First-principles data

compound, case, functional, remark, result
gas-phase oxidative addition of SiH2Cl2 to RuH2(PF3)3 to form RuH2(SiH2Cl)Cl(PF3)3, -, ωB97X-D3(BJ), an atom bridges the metal and another atom in the product, change in entropy from reactants to products at 298 K and 1 bar -193.5 J/(mol K); ZPE correction to ΔH_rxn 7.7 kJ/mol
gas-phase oxidative addition of CH3CH2I to IrH(PF3)3 to form IrH(C2H5)I(PF3)3, -, ωB97X-D3(BJ), -, change in entropy from reactants to products at 298 K and 1 bar -207.5 J/(mol K); ZPE correction to ΔH_rxn 9.7 kJ/mol
ligand-exchange pathway from Co(CH2CHCH2)(CO)3 + SiH(CH3)3 to CoH(CO)3 + Si(CH2CHCH2)(CH3)3 in the gas phase, -, ωB97X-D3(BJ), -, change in entropy from reactants to products at 298 K and 1 bar 37.5 J/(mol K); ZPE correction to ΔH_rxn -7.5 kJ/mol
the gas-phase addition MoOCl4 + SiH3N(CH3)2 → Mo(N(CH3)2)(SiH3O)Cl4, -, ωB97X-D3(BJ) (ωB97X-V for some structures), -, change in entropy from reactants to products at 298 K and 1 bar -165.7 J/(mol K); ZPE correction to ΔH_rxn 2.7 kJ/mol
gas-phase formation of HfBrCl3 and HCl from HfCl4 and HBr by protonolysis, -, ωB97X-D3(BJ), -, change in entropy from reactants to products at 298 K and 1 bar 8.6 J/(mol K); ZPE correction to ΔH_rxn 0.8 kJ/mol
the gas-phase ligand exchange GaH(CH3)2 + BH3 → GaH2(CH3) + BH2CH3, -, ωB97X-D3(BJ), -, change in entropy from reactants to products at 298 K and 1 bar 17.0 J/(mol K); ZPE correction to ΔH_rxn 1.0 kJ/mol
the gas-phase protolysis Sc(OH)Cl2 + H2O → Sc(OH)2Cl + HCl, -, ωB97X-D3(BJ), -, change in entropy from reactants to products at 298 K and 1 bar 0.3 J/(mol K); ZPE correction to ΔH_rxn -8.6 kJ/mol
gas-phase oxidative addition of HF to PtCl2(CO)2 to form PtHCl2F(CO)2, -, ωB97X-D3(BJ), -, change in entropy from reactants to products at 298 K and 1 bar -130.6 J/(mol K); ZPE correction to ΔH_rxn 3.8 kJ/mol
the gas-phase protolysis YCl3 + HCOOH → Y(HCOO)Cl2 + HCl, -, ωB97X-D3(BJ), -, change in entropy from reactants to products at 298 K and 1 bar -23.9 J/(mol K); ZPE correction to ΔH_rxn -11.3 kJ/mol
the gas-phase protolysis Ir(hfac)(CO)2 + N2H4 → Ir(NH2NH)(CO)2 + Hhfac, "Hhfac: hexafluoroacetylacetone (enol), hfac: hexafluoroacetylacetonate", ωB97X-D3(BJ), -, change in entropy from reactants to products at 298 K and 1 bar 28.8 J/(mol K); ZPE correction to ΔH_rxn 1.2 kJ/mol
ligand-exchange pathway from TiH2Br2 + SiH4 to TiH3Br + SiH3Br in the gas phase, -, ωB97X-D3(BJ), -, change in entropy from reactants to products at 298 K and 1 bar 10.7 J/(mol K); ZPE correction to ΔH_rxn -2.8 kJ/mol
gas-phase abstraction Ru(cymene)(tmm) + F → Ru(cyclo[C(CH(CH3)2)CHCHC(CH2)CHCH])(tmm) + HF, "cymene: p-cymene, tmm: trimethylenemethane", ωB97X-D3(BJ), -, change in entropy from reactants to products at 298 K and 1 bar 11.1 J/(mol K); ZPE correction to ΔH_rxn -10.7 kJ/mol
addition reaction Mo((CH3)3CN)2(N(CH3)2)2 + SiH4 → Mo((CH3)3CNH)((CH3)3CN)(N(CH3)2)2(SiH3) in the gas phase, -, ωB97X-D3(BJ), -, change in entropy from reactants to products at 298 K and 1 bar -176.4 J/(mol K); ZPE correction to ΔH_rxn 19.5 kJ/mol
ligand-exchange pathway from Rh(CH3)Cl2 + Al(CH3)3 to Rh(CH3)2Cl + Al(CH3)2Cl in the gas phase, -, ωB97X-D3(BJ), -, change in entropy from reactants to products at 298 K and 1 bar -5.6 J/(mol K); ZPE correction to ΔH_rxn 4.1 kJ/mol
gas-phase reaction Hf(OMe)3(SH) → Hf(OMe)3 + SH, -, PBE0-D3(BJ), not checked against measurements, "ΔS(298 K, 1 bar) for the reaction 155 J/(mol K)"
gas-phase protolysis Ni(tmeda)Cl2 + CH3CH(CH3)OH → Ni(CH3CH(CH3)O)(tmeda)Cl + HCl, tmeda: tetramethylethylenediamine, ωB97X-D3(BJ), -, change in entropy from reactants to products at 298 K and 1 bar -38.6 J/(mol K); ZPE correction to ΔH_rxn -13.3 kJ/mol